First-principles data

| Formula | Space group | Method | Computed bandgap [eV] |
|---|---|---|---|
| Ti2PdNiGa4 | Amm2 | DFT-PBEsol | 0.0 |
| Rb3RhH6 | Fm-3m | hybrid DFT (HSE06) | 4.6 |
| PtCu5Al4 | P3m1 | TM | 0.0 |
| rhombohedral ordered LiLuPdSi0.5Ge0.5 | R3m, #160 | hybrid DFT (HSE06) | 0.6 |